DFT results

| Compound | System | Functional | E_vac − E_VBM [eV] |
|---|---|---|---|
| GaSe | ultrathin sheet | PBE+D3(BJ) | 5.9 |